{"formula": "PtSb2", "sg": "Fm-3m, #225", "xc": "DFT-HSE06", "density of states N(E) averaged over approximately EF ± 0.2 eV [states/eV per atom]": 0.282, "average band velocity magnitude at EF [10⁵ m/s]": 8.518}
{"formula": "Hf2TiSe6", "sg": "R-3, #148", "case": "biaxially strained by -1.5% in the (0001) plane", "xc": "DFT (LDA)", "density of states N(E) averaged over approximately EF ± 0.2 eV [states/eV per atom]": 0.168}